Computed values

SevenNet-0 (machine-learned potential) predicts that Mn4RhAu3 (I4/mmm) (remark: not the ground state) has a B0 of 124 GPa.
SevenNet-l3i5 (machine-learned potential) gives monoclinic Al2GaBSb4 (Pm, #6) a longitudinal wave velocity of the polycrystalline aggregate of 4.087 km/s, a speed of sound (shear waves, polycrystal) of 2.107 km/s and an elastic Debye temperature θD of 235.3 K.